Calculated properties

crystal	space group	system	theory	remark	result
HfTaNbN3	P3m1	neutral Nb vacancy (site 2 of 2), 48-atom cell	r2SCAN+SOC	-	density of states within about 0.4 eV of the Fermi level 0.299 states/eV per atom
InSnSe3	P-1	neutral Se vacancy (next to 2 In and 1 Sn), 30-atom cell	HISS	doubtful: the average over energy may be far from the value at the Fermi level itself, and can even change the other way	density of states within about 0.4 eV of the Fermi level 0.089 states/eV per atom
CaCu2Al2	I4/mmm	-	HISS	-	density of states within about 0.4 eV of the Fermi level 0.373 states/eV per atom
Sc6GeSe2S3	C2/m, #12	Hf_Sc defect (site 2 of 2), 1/18 substitution	r2SCAN+rVV10	doubtful: it includes the strain energy of another functional's geometry	substitution energy 1.4 eV
orthorhombic CaGe2O5	-	Au_Ge defect (6-fold site), 1/8 substitution	PBEsol	doubtful	calculated widest gap near the Fermi level 0.805 eV
In2GaP3	R3	neutral P vacancy (site 1 of 4), 24-atom cell	HSE06	-	calculated widest gap near the Fermi level 0.862 eV; calculated gap between filled and empty levels 0.000 eV
Al5P2AsSb2(11-20) surface	R3m, #160	8.2 Å slab	HSE06	-	surface energy 0.6 J/m²
CoNi2	-	(001) film, about 12 Å thick ({111} on the underlying cubic axes), with Cu for the outermost Ni	HSE06	-	work function 4.6 eV